Calculated properties

crystal & system & theory & remark & result \\
\hline
CsCl-type TiTc (100)/SiO$_2$ (001) [I$\bar{4}$2d] stack & - & r2SCAN+rVV10 with HSE06 band edges & this method failed a lab check: a barrier's change between two metals on one substrate & Schottky barrier height for electrons 2.43 eV; Schottky barrier height for holes 5.40 eV \\
W(110) on In2O3(11−20) (corundum structure) & - & r2SCAN+rVV10 with HSE06 band edges & - & Schottky barrier height for electrons -0.80 eV \\
Pm-3n Mo3Si(110) on Ia-3 Lu2O3(110) & - & r2SCAN+rVV10 with HSE06 band edges & this method failed a lab check: a barrier's change between two metals on one substrate & Schottky barrier height for electrons 1.63 eV; Schottky barrier height for holes 4.09 eV \\
Ti (11$\bar{2}$0)/1L-h-BN & - & r2SCAN+rVV10 with HSE06 band edges & - & Schottky barrier height for electrons 1.57 eV; Schottky barrier height for holes 4.051 eV \\
B-for-Ge/Si substitution at the PtSi(110)/Si$_{0.5}$Ge$_{0.5}$(111) heterointerface & 1.25×10¹⁴ cm⁻² & r²SCAN & the Fermi level reaches a band edge; an idealized interface; this method failed its lab check & electron injection barrier at the contact 0.67 eV; p-type Schottky barrier height -0.08 eV \\
monolayer GeSe on TaS2 & - & r2SCAN+rVV10 with HSE06 band edges & this method failed a lab check: a barrier's change between two contacts, against spectra & Schottky barrier height for electrons 1.847 eV; Schottky barrier height for holes 0.023 eV \\
monoclinic MoO$_2$ (010)/cubic SrTiO$_3$ (100) stack & - & r2SCAN+rVV10 with HSE06 band edges & this method failed a lab check: a barrier's change between two metals on one substrate & Schottky barrier height for electrons 0.37 eV; Schottky barrier height for holes 2.96 eV \\
Pd(111) on HfO2(110) (polar orthorhombic hafnia structure) & - & r2SCAN+rVV10 with HSE06 band edges & - & Schottky barrier height for electrons 3.46 eV \\
tetragonal YSi$_2$ (103)/M-GdNbO$_4$ (010) stack & - & r2SCAN+rVV10 with HSE06 band edges & this method failed a lab check: a barrier's change between two metals on one substrate; 4f levels left out & Schottky barrier height for electrons 0.79 eV; Schottky barrier height for holes 4.39 eV \\
TiN/AlGaAs$_2$ (110) interface & - & r2SCAN with HSE06 band edges & this method failed a lab check: a barrier's change between two contacts on one III–V crystal; this method failed a lab check: a barrier's change between two nitrides or other such compounds on Si or Ge & Schottky barrier height for electrons 0.75 eV; Schottky barrier height for holes 0.99 eV \\
TiZn3 on 4H-SiC(000-1) & - & r2SCAN with HSE06 band edges & this method failed its lab check & Schottky barrier height for electrons 1.54 eV; Schottky barrier height for holes 1.59 eV \\
Fm-3m Ca(111) on P42/mbc PdSe(100) & - & r2SCAN+rVV10 with HSE06 band edges & this method failed a lab check: a barrier's change between two metals on one substrate & Schottky barrier height for electrons 0.14 eV; Schottky barrier height for holes 0.77 eV \\
Fe$_3$Si/ZnO (0001) interface & - & r2SCAN with HSE06 band edges & this method failed its lab check & Schottky barrier height for electrons -0.84 eV; Schottky barrier height for holes 3.34 eV \\
interface between a-Nb$_{0.7}$Hf$_{0.3}$O$_{2.01}$N$_{0.22}$ and GaN & - & r2SCAN with hybrid band edges & a learned potential made the glass; this method failed a lab check: barrier for electrons & CBO (insulator minus the semiconductor) 0.819 eV \\
cubic Pd$_3$Sn (100)/tetragonal Cu$_2$ZnSnSe$_4$ (100) stack & - & r2SCAN+rVV10 with HSE06 band edges & this method failed a lab check: a barrier's change between two metals on one substrate & Schottky barrier height for electrons 0.31 eV; Schottky barrier height for holes 0.45 eV \\
tetragonal Ti$_3$Ge (110)/monoclinic Lu$_2$WO$_6$ (101) stack & - & r2SCAN+rVV10 with HSE06 band edges & this method failed a lab check: a barrier's change between two metals on one substrate & Schottky barrier height for electrons 0.60 eV; Schottky barrier height for holes 4.15 eV \\